Computed values

| Compound | System | Functional | Remark | Peak retarding force on the recoiling fluorine atom [eV/Å] | Displacement of F along the outward surface normal at the maximum restoring force [Å] | off-normal flight angle at the point of F escape [degrees] | Parallel kinetic energy E_∥ of F on clearing the surface [eV] | Total kinetic energy of the slab atoms at the moment the F comes clear [eV] | Greatest atomic displacement in the substrate at the instant the recoiling F escapes [Å] |
|---|---|---|---|---|---|---|---|---|---|
| fluorinated wurtzite ZnO(0001), with 5.6 bridging F per nm² | recoil ejection of F from the surface, kick along the outward normal to the F atom, which has 3 F-Zn bonds to the surface and lies 0.01 Å below the highest atom, 1.08 nm² cell at 0 K, one trajectory after a recoil of 5.553 eV | r2SCAN molecular dynamics | the fragment may still share charge with the slab where its flight was stopped | 2.36 | 0.89 | 2 | 0.00 | 0.24 | 0.22 |